Calculated properties

formula & space group & case & functional & remark & result \\
\hline
Aurivillius-phase SrBi2Ta2O9 & Cmc21 & Cu on Bi's site, in the growth that favours it most, with chemical potentials relative to the elements of -0.47 eV for Cu and -1.73 eV for Bi & r²SCAN with HSE06 band edges & not checked against measurements & formation energy with Fermi level at valence band top (charge +3) -1.17 eV; formation energy with Fermi level at valence band top (charge +2) -0.21 eV; formation energy with Fermi level at valence band top (charge +1) 1.38 eV; formation energy with Fermi level at valence band top (charge 0) 1.49 eV; formation energy with Fermi level at valence band top (charge -1) 3.10 eV; formation energy with Fermi level at valence band top (charge -2) 6.36 eV \\
unsupported ($\bar{2}$01) nanosheet of 6 cation layers taken from the θ polymorph of Al$_2$O$_3$ (C2/m) & - & indexed with a = 11.8 Å, b = 2.9 Å, c = 5.6 Å, (2×1) slab, each surface with 2 adsorbed H$_2$O per 41 Å² & PBEsol on r²SCAN+rVV10 geometries & not checked against measurements & energy relative to the bulk α (corundum, R-3c) phase and free H2O at 0 K 74.8 meV per cation; energy of the crystal that it was cut from relative to the bulk α (corundum, R-3c) phase 94.7 meV per cation \\